{"formula": "nickel", "xc": "GGA-PBE", "density of states within about 0.2 eV of the Fermi energy [states/eV per atom]": 1.626, "mean magnitude of the group velocity on the Fermi surface [10⁵ m/s]": 2.919, "spin polarisation in the vicinity of the Fermi level [%]": -78.95, "G_Hill [GPa]": 95.82, "Young's modulus (Voigt–Reuss–Hill average) [GPa]": 247.4, "elastic stiffness constant C11 [GPa]": 277.9, "observed": "shear modulus 78 GPa (approximate), Young's modulus 210 GPa (298 K), C11 247 GPa (cubic, single crystal, 298 K)"}
{"formula": "HfTaNbN3", "sg": "Imm2", "case": "at 4 GPa", "xc": "GGA-PBEsol", "maximum distance from Hf to its first-shell neighbors [Å]": 2.192, "ΔV/V_0 [%]": -1.284}
{"formula": "YAlN2", "sg": "P4/mmm", "case": "on the lattice of ScAlN2", "xc": "GGA-PBEsol", "remark": "without LO-TO splitting", "highest optical phonon frequency at Γ [cm^-1]": 776}
{"formula": "HgMn2SSe2", "sg": "Imm2", "case": "on the lattice of HgZn2SSe2", "xc": "GGA-PBE", "net spin moment [μ_B/atom]": 1.66}
{"formula": "ordered Ge0.75Si0.25", "sg": "P3m1", "case": "+1.2% biaxial strain in the (0001) plane", "xc": "MACE-MPA-0 (machine-learned potential)", "min. optical phonon freq. at Γ (imag. as negative) [cm^-1]": 62.04}
{"formula": "LaHf2Zr", "sg": "Pmm2", "xc": "GGA-PBEsol", "theoretical density [g/cm^3]": 10.06, "average nearest-neighbour interatomic distance [Å]": 3.095, "lattice constant a [Å]": 3.177, "unit cell dimension b [Å]": 5.266, "c lattice constant [Å]": 5.793, "average of the 12 shortest interatomic distances from the La site [Å]": 3.282}
{"formula": "Al2SbBi", "sg": "R3m", "xc": "GGA-PBE", "calculated minimum direct energy gap [eV]": 0.190}
{"formula": "L10 AuCu", "case": "+1% biaxial strain in the (001) plane, other dimensions held", "xc": "r²SCAN", "remark": "doubtful", "mean magnitude of the group velocity on the Fermi surface [10⁵ m/s]": 9.841, "elastic strain energy [meV/atom]": 3.184}
{"formula": "stannic sulfide", "sg": "Fd-3m", "xc": "LDA", "ΔH_f [eV/atom]": -0.49, "observed": "SnS2 (CdI2 type, P-3m1): formation enthalpy -148 kJ/mol"}
{"formula": "Cd2SnSe3", "sg": "P-3m1", "xc": "GGA-PBEsol", "ΔH_f [eV/atom]": -0.53}
{"formula": "YMnNi", "sg": "Pnma", "xc": "GGA-PBE", "mean atomic volume [Å³ per atom]": 17.9}
{"formula": "WGa2B2", "sg": "Imm2", "case": "-0.8% biaxial strain in the (100) plane", "xc": "GGA-PBE", "lattice constant a [Å]": 3.256, "unit cell dimension b [Å]": 7.054, "c lattice constant [Å]": 5.538, "theoretical density [g/cm^3]": 9.007, "average nearest-neighbour interatomic distance [Å]": 2.045, "shortest center-to-vertex distance in the B coordination polyhedron [Å]": 1.705}
{"formula": "silver diphosphide", "sg": "P21/c", "case": "-1% biaxial strain in the (001) plane", "xc": "GGA-PBEsol", "remark": "doubtful: the k-points may have missed a band edge, or a crossing of bands", "electron band mass [mₑ]": 0.44}
{"formula": "CrRe", "sg": "Pm-3m", "case": "at 16 GPa", "xc": "GGA-PBE", "density of states within about 0.2 eV of the Fermi energy [states/eV per atom]": 1.125, "mean magnitude of the group velocity on the Fermi surface [10⁵ m/s]": 4.713}
{"formula": "SnGe", "sg": "P63/mmc", "xc": "LDA", "remark": "without LO-TO splitting", "highest optical phonon frequency at Γ [cm^-1]": 138}
{"formula": "ordered Ba0.5Sr0.5Zr0.5Hf0.5O3", "sg": "Pmmm", "case": "at 7.5 GPa", "xc": "PBE0@PBE", "calculated minimum direct energy gap [eV]": 6.123}